Computed values

Formula & Space group & System & Method & Result \\
\hline
CsTlO$_{2}$ & R$\bar{3}$m & - & r2SCAN & electronic permittivity 2.71; lowest optical vibration at Γ 52 cm⁻¹; highest vibration at Γ, with the longitudinal shift 765 cm⁻¹ \\
BaPb$_{2}$I$_{6}$ & P$\bar{6}$2m & - & HSE06 & calculated band gap 2.3 eV \\
W$_{3}$SiP$_{2}$ & Amm2 & wavelength: 633, thickness: 10 & r2SCAN & chroma C* 6; share of sunlight that a flat surface absorbs 50 %; transmittance of daylight through a film 10 nm thick 30 %; width of the hyperbolic range of photon energy 0.00 eV; contrast of the reflectance between polarisations at 633 nm 9 points \\
maslovite (BiPtTe) & - & - & linear response in PBEsol & electron-phonon coupling λ 0.55 \\
YSbSe & P4/nmm & - & rev-vdW-DF2 & formation energy -1.4 eV per atom \\
Cu$_{2}$ZrBr$_{6}$ & P$\bar{3}$ & - & HSE06 & calculated band gap 2.5 eV \\
RhPS & Pca2$_{1}$ & - & r2SCAN & static dielectric constant 18 \\
KClO2 & Cmcm & - & G0W0@r2SCAN & least direct gap by G0W0 from r2SCAN 6.80 eV; excess of the least direct gap over the band gap by G0W0 from r2SCAN 0.77 eV \\
KHg$_{2}$Tl$_{2}$ & I4/mmm & - & PBEsol with the coupling to phonons & Sommerfeld coefficient γ 16.98 mJ/(mol K²) \\
SnGeO$_{3}$ & R$\bar{3}$ & - & r2SCAN+rVV10, averaged at 300 K & mean hole mass 0.53 mₑ \\
Cs2LuBrF4 & P4/mmm & - & HSE06 & calculated band gap 5.1 eV \\
Th$_{2}$Sc & I4/mmm & - & anisotropic Eliashberg theory in PBEsol & superconducting temperature by anisotropic Eliashberg theory 1.5 K \\